PBEsol run on V3CN2 in P-3m1, #164 finished: density of states within about 0.4 eV of the Fermi level = 0.729 states/eV per atom
r2SCAN run on TiHfCN in R3m, #160, molybdenum atom occupying a hafnium lattice site (Mo_Hf), 1 in 7 finished: substitution energy = 2.36 eV